{"compound": "Mo2NZr", "space_group": "#129", "method": "vdW-DF2", "V/N [Å³ per atom]": 15.0}
{"compound": "Zr3Mo3N4", "space_group": "R32", "method": "HSE06", "V/N [Å³ per atom]": 12.5}
{"compound": "HgSeSn4Te4", "space_group": "#107", "method": "PBEsol", "V/N [Å³ per atom]": 29.3}
{"compound": "Ag4BaGe2Si2Sr", "space_group": "#38", "system": "+1.5% (001) biaxial strain", "method": "r2SCAN", "V/N [Å³ per atom]": 22.0}
{"compound": "Ge3Si2", "space_group": "#160", "method": "PBEsol", "V/N [Å³ per atom]": 21.6}
{"compound": "C3Ge4Sn5", "space_group": "#8", "method": "HSE06", "V/N [Å³ per atom]": 20.8}
{"compound": "Cl2PtS2", "space_group": "#12", "system": "uniaxial [010] strain of +2.4%", "method": "vdW-DF3-opt2", "V/N [Å³ per atom]": 20.8}
{"compound": "CdN2Si", "space_group": "#122", "system": "pressurized to 2 GPa", "method": "BLYP+D3(BJ)", "V/N [Å³ per atom]": 11.9}